At the PET-OMat-S (machine-learned potential) level, ErAuZn4 (space group F-43m) shows a C$_{11}$ of 34.80 GPa, a C$_{12}$ of 96.87 GPa and a C$_{44}$ of -7.29 GPa.
At the PBEsol level, GaScO3 (space group R3m) (on the lattice of GaAlO3) shows a C$_{11}$ of 349.5 GPa, a C$_{12}$ of 342.3 GPa, a C$_{13}$ of 259.5 GPa, a C$_{33}$ of 480.3 GPa and a C$_{44}$ of -112.2 GPa.
At the PBEsol level, CrPd2PtNi4 (space group P4/mmm) (remark: not the ground state) shows a C$_{11}$ of 304.3 GPa, a C$_{12}$ of 185.6 GPa, a C$_{13}$ of 174.7 GPa, a C$_{33}$ of 271.3 GPa, a C$_{44}$ of 131.1 GPa and a ν$_H$ of 0.309.
According to CHGNet 0.3.0 (machine-learned potential), Pb2CrWO6 (space group Fm-3m) has a C$_{11}$ of 122.4 GPa, a C$_{12}$ of 141.5 GPa and a C$_{44}$ of 42.25 GPa.
According to PET-OMAD-S (machine-learned potential), cubic HfPt$_2$Al (space group Fm$\bar{3}$m, no. 225) (remark: doubtful: the cell is unstable against strain in DFT) has a C$_{11}$ of 196.8 GPa, a C$_{12}$ of 178.4 GPa and a C$_{44}$ of -291.3 GPa.
At the PET-OMAD-S (machine-learned potential) level, rhombohedral KCl$_3$ (space group R$\bar{3}$m, no. 166) shows a C$_{11}$ of 13.13 GPa, a C$_{12}$ of 10.62 GPa, a C$_{13}$ of 9.88 GPa, a C$_{33}$ of 20.60 GPa and a C$_{44}$ of -1.05 GPa.
At the PET-OMat-S (machine-learned potential) level, tetragonal Au$_4$Ga (space group I$\bar{4}$2m, no. 121) shows a C$_{11}$ of 90.90 GPa, a C$_{12}$ of 93.48 GPa, a C$_{13}$ of 100.2 GPa, a C$_{33}$ of 172.3 GPa and a C$_{44}$ of 19.79 GPa.
According to MACE-MPA-0 (machine-learned potential), orthorhombic NbSe (space group Cmcm, no. 63) (on the lattice of VSe) (remark: doubtful) has a C$_{11}$ of 120.8 GPa, a C$_{12}$ of 199.3 GPa, a C$_{13}$ of 256.4 GPa, a C$_{33}$ of 312.0 GPa and a C$_{44}$ of 141.8 GPa.
According to MACE-MPA-0 (machine-learned potential), trigonal Ni$_4$Cu$_5$Sn$_3$ (space group P3m1, no. 156) has a C$_{11}$ of 203.2 GPa, a C$_{12}$ of 108.8 GPa, a C$_{13}$ of 78.65 GPa, a C$_{33}$ of 235.4 GPa and a C$_{44}$ of 19.47 GPa.
At the SG4 level, rhombohedral Na$_3$AuS$_2$ (space group R32, no. 155) (remark: doubtful: the cell is unstable against strain in DFT) shows a C$_{11}$ of 29.13 GPa, a C$_{12}$ of 23.05 GPa, a C$_{13}$ of 16.53 GPa, a C$_{33}$ of 32.89 GPa and a C$_{44}$ of -4.52 GPa.
According to PET-OMat-S (machine-learned potential), tetragonal Au$_4$InSn$_2$Sb (space group I4/mmm, no. 139) has a C$_{11}$ of 102.2 GPa, a C$_{12}$ of 34.58 GPa, a C$_{13}$ of 33.02 GPa, a C$_{33}$ of 105.1 GPa and a C$_{44}$ of -1.61 GPa.
According to SevenNet-0 (machine-learned potential), hexagonal RePt$_3$ (space group P6$_3$/mmc, no. 194) has a C$_{11}$ of 259.5 GPa, a C$_{12}$ of 288.4 GPa, a C$_{13}$ of 280.5 GPa, a C$_{33}$ of 387.3 GPa and a C$_{44}$ of 40.43 GPa.
According to SevenNet-l3i5 (machine-learned potential), tetragonal Na$_2$Zn$_2$SbAs (space group P$\bar{4}$m2, no. 115) has a C$_{11}$ of 40.93 GPa, a C$_{12}$ of 28.27 GPa, a C$_{13}$ of 16.73 GPa, a C$_{33}$ of 52.51 GPa and a C$_{44}$ of -5.06 GPa.
At the MACE-MPA-0 (machine-learned potential) level, tetragonal LaCr$_2$Si$_2$ (space group I4/mmm, no. 139) (remark: not the ground state; doubtful: it relaxed to a cell whose proportions differ from the given one's by over 8%) shows a C$_{11}$ of 96.99 GPa, a C$_{12}$ of 53.28 GPa, a C$_{13}$ of 79.11 GPa, a C$_{33}$ of 168.4 GPa and a C$_{44}$ of -423.1 GPa.
According to r2SCAN, tetragonal Mg$_2$Co$_2$Pb (space group P4/mbm, no. 127) (remark: doubtful) has a C$_{11}$ of 111.9 GPa, a C$_{12}$ of 67.53 GPa, a C$_{13}$ of 37.16 GPa, a C$_{33}$ of 93.97 GPa and a C$_{44}$ of 36.98 GPa.
According to MACE-MPA-0 (machine-learned potential), tetragonal La$_5$CoSn (space group P4/mmm, no. 123) has a C$_{11}$ of 52.40 GPa, a C$_{12}$ of 42.56 GPa, a C$_{13}$ of 28.21 GPa, a C$_{33}$ of 64.37 GPa and a C$_{44}$ of -30.30 GPa.
According to PBEsol, cubic Zr$_2$Pt$_6$B (space group Fm$\bar{3}$m, no. 225) (remark: doubtful: the cell is unstable against strain in DFT) has a C$_{11}$ of 275.3 GPa, a C$_{12}$ of 214.3 GPa and a C$_{44}$ of -265.9 GPa.
According to PBEsol, tetragonal TiGe$_2$ (space group I4/mmm, no. 139) (remark: doubtful: the cell is unstable against strain in DFT) has a C$_{11}$ of 97.92 GPa, a C$_{12}$ of 164.2 GPa, a C$_{13}$ of 86.62 GPa, a C$_{33}$ of 209.3 GPa and a C$_{44}$ of 101.6 GPa.
At the r2SCAN level, Y2TaNbSn2 (space group P-4m2) (remark: doubtful: the cell is unstable against strain in DFT) shows a C$_{11}$ of 114.5 GPa, a C$_{12}$ of 117.2 GPa, a C$_{13}$ of 60.56 GPa, a C$_{33}$ of 179.5 GPa and a C$_{44}$ of 51.12 GPa.
At the PET-OMat-S (machine-learned potential) level, trigonal Sn$_7$Ge$_4$C (space group P3m1, no. 156) shows a C$_{11}$ of 26.81 GPa, a C$_{12}$ of 69.71 GPa, a C$_{13}$ of 26.27 GPa, a C$_{33}$ of 89.42 GPa and a C$_{44}$ of 15.71 GPa.
According to MACE-MPA-0 (machine-learned potential), rhombohedral CuNbO$_3$ (space group R$\bar{3}$, no. 148) has a C$_{11}$ of 219.2 GPa, a C$_{12}$ of 127.2 GPa, a C$_{13}$ of 66.20 GPa, a C$_{33}$ of 114.8 GPa and a C$_{44}$ of -5.02 GPa.
According to WC, cubic NbPt (space group Pm$\bar{3}$m, no. 221) (remark: doubtful: the cell is unstable against strain in DFT) has a C$_{11}$ of 100.7 GPa, a C$_{12}$ of 309.5 GPa and a C$_{44}$ of 43.60 GPa.
According to PBEsol, NaClF6 (space group R-3m) (remark: doubtful: the cell is unstable against strain in DFT) has a C$_{11}$ of 34.57 GPa, a C$_{12}$ of 18.58 GPa, a C$_{13}$ of 5.00 GPa, a C$_{33}$ of 50.22 GPa and a C$_{44}$ of -125.7 GPa.
At the PBEsol level, tetragonal NbPd (space group P4/nmm, no. 129) (remark: doubtful: differences from other cells or methods may come from unequal k-meshes, smearings or other settings) shows a C$_{11}$ of 225.4 GPa, a C$_{12}$ of 247.8 GPa, a C$_{13}$ of 154.1 GPa, a C$_{33}$ of 296.6 GPa and a C$_{44}$ of 93.21 GPa.
At the CHGNet 0.3.0 (machine-learned potential) level, rhombohedral Lu$_2$C (space group R$\bar{3}$m, no. 166) shows a C$_{11}$ of 91.23 GPa, a C$_{12}$ of 39.61 GPa, a C$_{13}$ of 15.92 GPa, a C$_{33}$ of 32.31 GPa and a C$_{44}$ of -1.56 GPa.
At the MACE-MPA-0 (machine-learned potential) level, hexagonal FeHg$_2$Al$_3$Ga$_3$ (space group P$\bar{6}$2m, no. 189) shows a C$_{11}$ of 56.74 GPa, a C$_{12}$ of 70.23 GPa, a C$_{13}$ of 39.79 GPa, a C$_{33}$ of 48.28 GPa and a C$_{44}$ of -4.67 GPa.
According to SOGGA11, cubic Cu$_2$Se (space group Pn$\bar{3}$m, no. 224) has a C$_{11}$ of 30.97 GPa, a C$_{12}$ of 34.68 GPa and a C$_{44}$ of -7.91 GPa.
At the rVV10 level, cubic SiCl$_4$ (space group I$\bar{4}$3m, no. 217) shows a C$_{11}$ of 5.21 GPa, a C$_{12}$ of 6.64 GPa and a C$_{44}$ of 6.78 GPa.
At the SevenNet-0 (machine-learned potential) level, tetragonal Fe$_5$Co$_2$Ge (space group I4/mmm, no. 139) shows a C$_{11}$ of 123.4 GPa, a C$_{12}$ of 164.3 GPa, a C$_{13}$ of 95.39 GPa, a C$_{33}$ of 187.3 GPa and a C$_{44}$ of 106.8 GPa.
At the PET-OMAD-S (machine-learned potential) level, YPd4Cu2In (space group R-3m) shows a C$_{11}$ of 185.3 GPa, a C$_{12}$ of 122.2 GPa, a C$_{13}$ of 96.59 GPa, a C$_{33}$ of 199.5 GPa and a C$_{44}$ of 8.41 GPa.
At the PBEsol level, Pt3HgIn2 (space group P4/mmm) (remark: doubtful: the cell is unstable against strain in DFT) shows a C$_{11}$ of 136.1 GPa, a C$_{12}$ of 191.7 GPa, a C$_{13}$ of 166.0 GPa, a C$_{33}$ of 180.3 GPa and a C$_{44}$ of 44.91 GPa.
At the PET-OMat-S (machine-learned potential) level, cubic Ni$_2$AgSn (space group F$\bar{4}$3m, no. 216) shows a C$_{11}$ of 115.7 GPa, a C$_{12}$ of 136.1 GPa and a C$_{44}$ of 48.74 GPa.